Calculated properties

HSE06+rVV10 on r2SCAN+rVV10 geometries gives isolated zinc atom on a free-standing hexagonal BN monolayer with a single nitrogen vacancy (adsorbed state reached from the upper face, periodic substrate layer of 71 atoms) a HOMO level, with the atom-side vacuum level as zero of -4.09 eV and a LUMO energy relative to the vacuum level on the atom's side of -2.45 eV.